| formula | case | method | remark | net areal density of Rh atoms added per cycle at 100 °C [atoms/nm²] |
|---|---|---|---|---|
| Rh(Me-amd)(CO)2/H2O2 process for thermal Rh ALD on Rh(111) | doses: 10 Pa for 2 s then 100 Pa for 10 s, with 5 s purges, Me-amd: N,N'-dimethylacetamidinate | a mean-field microkinetic model on optB88-vdW//rev-vdW-DF2 (worse than guessing on published processes) | this model missed its lab check; depends on steps whose barriers are unknown; the model has no sink for the precursor's carbon, so any that stays limits growth; no growth of Rh, with solid C favoured; that may be false, as this functional puts deposition too far uphill | 0.00 |